Task: estimate the ωB97M-V//ωB97X-D3(BJ) result for BOF₂⁺ → O⁺ + BF₂ in the gas phase (remark: not checked against measurements; unsure, as CCSD(T) disagrees).
Answer: dissociation energy D_0 6.44 eV

Q: What does ωB97M-V//ωB97X-D3(BJ) give for the gas-phase dissociation Mo(C2H4)(CO)⁻ → Mo(CO)⁻ + C2H4 (remark: not checked against measurements; a ground state's spin is unsure; spin-contaminated)?
A: The dissociation energy D_0 is 1.35 eV.

Q: What does ωB97M-V//ωB97X-D3(BJ) give for the gas-phase dissociation (CF3)2C=CH2⁺ → (CF3)2CCH + H⁺ (parent molecule: hexafluoroisobutene) (remark: not checked against measurements)?
A: The dissociation energy D_0 is 7.01 eV.

Task: estimate the ωB97M-V//ωB97X-D3(BJ) result for the gas-phase dissociation SnF4(NHMe2)⁺ (in loosely held pieces) → SnF3(NHMe2) + F⁺ (remark: not checked against measurements).
Answer: dissociation energy D_0 12.93 eV

Q: What does ωB97M-V//ωB97X-D3(BJ) give for the gas-phase dissociation Nb(OH)3⁻ → Nb(OH)2 + OH⁻ (remark: not checked against measurements)?
A: The dissociation energy D_0 is 3.19 eV.

Q: What does ωB97M-V//ωB97X-D3(BJ) give for the gas-phase dissociation RuH⁺ → Ru + H⁺ (remark: not checked against measurements; a ground state's spin is unsure; an atom's spin-orbit lowering may be too small)?
A: The dissociation energy D_0 is 7.96 eV.

Q: What does ωB97M-V//ωB97X-D3(BJ) give for the WF₃Cl₂⁻ + F dissociation channel of isolated WF₄Cl₂⁻ (remark: not checked against measurements)?
A: The dissociation energy D_0 is 4.99 eV.

Task: estimate the ωB97M-V//ωB97X-D3(BJ) result for the gas-phase dissociation tBu-dad⁻ → (CH3)3CNCHCNC(CH3)3 + H⁻ (parent molecule: 1,4-di-tert-butyl-1,4-diazabutadiene) (remark: not checked against measurements).
Answer: dissociation energy D_0 3.39 eV

Task: estimate the ωB97M-V//ωB97X-D3(BJ) result for the gas-phase dissociation SiPh(OMe)2⁺ → SiPh(OMe) + OCH3⁺ (rearranged) (remark: not checked against measurements).
Answer: dissociation energy D_0 4.67 eV

Q: What does ωB97M-V//ωB97X-D3(BJ) give for the gas-phase fragmentation of the PO anion to O⁻ and neutral P (remark: not checked against measurements)?
A: The dissociation energy D_0 is 5.81 eV.

Q: What does ωB97M-V//ωB97X-D3(BJ) give for the gas-phase dissociation AlH2(OSiMe3)⁻ → AlH(OSiMe3) + H⁻ (remark: not checked against measurements)?
A: The dissociation energy D_0 is 2.99 eV.

Task: estimate the ωB97M-V//ωB97X-D3(BJ) result for the gas-phase dissociation AlCl2(PH3)⁻ (in loosely held pieces) → AlCl2⁻ + PH3 (remark: not checked against measurements).
Answer: dissociation energy D_0 0.16 eV

Task: estimate the ωB97M-V//ωB97X-D3(BJ) result for the gas-phase dissociation TeMe⁺ → Te⁺ + CH3 (remark: not checked against measurements).
Answer: dissociation energy D_0 2.89 eV

Q: What does ωB97M-V//ωB97X-D3(BJ) give for the gas-phase dissociation GeCl3(OtBu)⁻ → GeCl3⁻ + OtBu (remark: not checked against measurements)?
A: The dissociation energy D_0 is 1.38 eV.

Q: What does ωB97M-V//ωB97X-D3(BJ) give for CS⁻(g) → C⁻(g) + S(g) (remark: not checked against measurements)?
A: The dissociation energy D_0 is 6.10 eV.

Q: What does ωB97M-V//ωB97X-D3(BJ) give for gas-phase elimination of atomic hydrogen from InHI₂⁺ yielding InI₂⁺ (remark: not checked against measurements)?
A: The dissociation energy D_0 is 1.02 eV.

Q: What does ωB97M-V//ωB97X-D3(BJ) give for gas-phase elimination of atomic fluorine from ZrF₄⁺ yielding ZrF₃⁺ (remark: not checked against measurements)?
A: The dissociation energy D_0 is 0.79 eV.

Task: estimate the ωB97M-V//ωB97X-D3(BJ) result for the gas-phase dissociation InCl3(thf)⁻ (in loosely held pieces) → InCl3⁻ + THF (thf: tetrahydrofuran) (remark: not checked against measurements).
Answer: dissociation energy D_0 0.30 eV

Q: What does ωB97M-V//ωB97X-D3(BJ) give for the gas-phase dissociation TaCl4(NEt2)⁺ → TaCl4 + NEt2⁺ (rearranged) (remark: not checked against measurements; the ion is at best metastable)?
A: The dissociation energy D_0 is -0.07 eV.

Task: estimate the ωB97M-V//ωB97X-D3(BJ) result for the gas-phase dissociation AlPhCl⁻ → AlCl + Ph⁻ (remark: not checked against measurements).
Answer: dissociation energy D_0 2.48 eV

Task: estimate the ωB97M-V//ωB97X-D3(BJ) result for the gas-phase dissociation Mo(CNMe)⁺ → Mo⁺ + CNMe (CNMe: methyl isocyanide) (remark: not checked against measurements).
Answer: dissociation energy D_0 2.28 eV

Q: What does ωB97M-V//ωB97X-D3(BJ) give for the gas-phase dissociation IrCp(C2H4)(CO)⁻ → IrCp(CO)⁻ + C2H4 (remark: not checked against measurements; the ion is at best metastable; a dipole-bound anion wouldn't show in this basis)?
A: The dissociation energy D_0 is 0.65 eV.

Q: What does ωB97M-V//ωB97X-D3(BJ) give for the gas-phase dissociation Se(SMe)2⁺ → Se(SMe)⁺ + SMe (remark: not checked against measurements)?
A: The dissociation energy D_0 is 2.55 eV.

Task: estimate the ωB97M-V//ωB97X-D3(BJ) result for the gas-phase dissociation Ru(C4H6)(CO)3⁻ (rearranged) → Ru(C4H6)(CO)2⁻ + CO (ligand: butadiene) (remark: not checked against measurements).
Answer: dissociation energy D_0 0.72 eV